First-principles data

- anatase TiO2 (I4_1/amd), Cu at the Ti position, defect charge 0, electron spin 3/2, point symmetry close to C_2v: DD-PBE0 on HSE06 geometries (remark: a lower, rearranged state exists) sum of Cu atomic spin populations 1.04 electrons, sum of O atomic spin populations 1.97 electrons, sum of Ti atomic spin populations -0.01 electrons
- zincblende Si0.5Ge0.5, Cu at the Si position, ordered alloy phase, net charge -2, electron spin 1/2, defect symmetry ≈ Cs: DD-PBE0 on HSE06 geometries sum of Cu atomic spin populations 0.19 electrons, sum of Ge atomic spin populations 0.50 electrons, sum of Si atomic spin populations 0.32 electrons
- m-HfO2, Cu at the Hf position, 0 charge state, S = 1/2, symmetry close to C1: PBEsol on HSE06 geometries (remark: a lower, rearranged state exists) sum of Cu atomic spin populations 0.00 electrons, sum of Hf atomic spin populations -0.02 electrons, sum of O atomic spin populations 1.02 electrons
- tetragonal SrTiO3 (I4/mcm), Cu on Ti's site, charge -2, spin 1/2, about C1 symmetry: r2SCAN on HSE06 geometries (remark: some of the distortion may be the host's own) sum of Cu atomic spin populations 0.71 electrons, sum of O atomic spin populations 0.26 electrons, sum of Sr atomic spin populations -0.01 electrons, sum of Ti atomic spin populations 0.04 electrons
- wurtzite ZnO (P63mc), Cu on Zn's site next to a vacancy of Zn, charge -2, spin 1/2, about Cs symmetry: DD-PBE0 on HSE06 geometries sum of Cu atomic spin populations 0.75 electrons, sum of O atomic spin populations 0.24 electrons, sum of Zn atomic spin populations 0.01 electrons
- alpha-quartz SiO2 (P3_221), Cu at the Si position, 0 charge state, S = 3/2, symmetry close to C2: DD-PBE0 on HSE06 geometries sum of Cu atomic spin populations 1.21 electrons, sum of O atomic spin populations 1.77 electrons, sum of Si atomic spin populations 0.02 electrons
- diamond cubic Si (Fd-3m), Cu interstitial complexed with substitutional Zn, net charge +1, S = 1 spin state, roughly trigonal (C_3v): PBEsol on HSE06 geometries (remark: the ground state is unsure; probably depends on the cell's size) sum of Cu atomic spin populations 0.08 electrons, sum of Si atomic spin populations 1.80 electrons, sum of Zn atomic spin populations 0.12 electrons
- beta-Ga2O3 (C2/m), Cu at the Ga position, q = +1, S = 3/2, 6-fold coordinated Ga site with a mean O–Ga distance of 2.00 Å, approximate Cs symmetry: r2SCAN on HSE06 geometries sum of Cu atomic spin populations 1.02 electrons, sum of Ga atomic spin populations -0.02 electrons, sum of O atomic spin populations 2.00 electrons
- Si2N2O (Cmc21), Cu on Si's site, charge 0, spin 3/2, about C1 symmetry: HSE06 sum of Cu atomic spin populations 0.94 electrons, sum of N atomic spin populations 1.78 electrons, sum of O atomic spin populations 0.23 electrons, sum of Si atomic spin populations 0.05 electrons
- baddeleyite (ZrO2), Cu at the Zr position, 0 charge state, S = 1/2, symmetry close to C1: DD-PBE0 on HSE06 geometries sum of Cu atomic spin populations 0.00 electrons, sum of O atomic spin populations 1.03 electrons, sum of Zr atomic spin populations -0.03 electrons
- hexagonal GaN, Cu at the Ga position, defect charge +1, electron spin 3/2, point symmetry close to C_3v: HSE06 sum of Cu atomic spin populations 0.85 electrons, sum of Ga atomic spin populations -0.01 electrons, sum of N atomic spin populations 2.16 electrons
- ordered Hf0.5Zr0.5O2 (Pc), Cu at the Hf position, polar orthorhombic phase, Hf and Zr in alternate (001) planes, charge -1, spin 1, about C1 symmetry: PBEsol on HSE06 geometries sum of Cu atomic spin populations 0.87 electrons, sum of Hf atomic spin populations 0.01 electrons, sum of O atomic spin populations 1.11 electrons, sum of Zr atomic spin populations 0.01 electrons